Calculated properties

Q: What does r²SCAN give for Bi on Ru's site in amorphous Ru70Ta30 (mean over sites) (remark: this method missed its lab check; a learned potential made the glass; only 1 site gave a value; sites were chosen for an easy hop of the host's atom)?
A: The Q − Q_self for the vacancy hop, with Ru as the self-diffusing atom (barrier difference less binding) is -1.13 eV.

Task: estimate the r²SCAN result for P on Ru's site in amorphous Ru72B28 (mean over sites) (remark: this method missed its lab check; a learned potential made the glass; some hops differ from the host atom's; some hops end in hardly any well; only 2 sites gave a value; sites were chosen for an easy hop of the host's atom).
Answer: Q − Q_self for the vacancy hop, with Ru as the self-diffusing atom (barrier difference less binding) 0.11 eV

Task: estimate the r²SCAN result for Ru-site Be in amorphous Ru50Zr50 (averaged over sites) (remark: this method missed its lab check; a learned potential made the glass; sites were chosen for an easy hop of the host's atom).
Answer: Q − Q_self for the vacancy hop, with Ru as the self-diffusing atom (barrier difference less binding) 0.59 eV

Q: What does RPBE on r2SCAN geometries give for amorphous Ru50Zr50 with one Ru atom replaced by V (averaged over sites) (remark: the same calculation in r2SCAN missed its lab check; a learned potential made the glass; some hops end in hardly any well; some hops differ from the host atom's; sites were chosen for an easy hop of the host's atom)?
A: The Q − Q_self for the vacancy hop, with Ru as the self-diffusing atom (barrier difference less binding) is 0.52 eV.

Task: estimate the r²SCAN result for Ru-site Ga in amorphous Ru72B28 (averaged over sites) (remark: this method missed its lab check; a learned potential made the glass; some hops end in hardly any well; some hops differ from the host atom's; only 2 sites gave a value; sites were chosen for an easy hop of the host's atom).
Answer: Q − Q_self for the vacancy hop, with Ru as the self-diffusing atom (barrier difference less binding) -0.80 eV

Task: estimate the r²SCAN result for Ru-site Pt in amorphous Ru50Ti50 (averaged over sites) (remark: this method missed its lab check; a learned potential made the glass; sites were chosen for an easy hop of the host's atom).
Answer: Q − Q_self for the vacancy hop, with Ru as the self-diffusing atom (barrier difference less binding) -0.32 eV

Q: What does PBEsol on r2SCAN geometries give for Bi on Ru's site in amorphous Ru50Ti50 (mean over sites) (remark: the same calculation in r2SCAN missed its lab check; a learned potential made the glass; some hops end in hardly any well; only 2 sites gave a value; sites were chosen for an easy hop of the host's atom)?
A: The Q − Q_self for the vacancy hop, with Ru as the self-diffusing atom (barrier difference less binding) is -1.03 eV.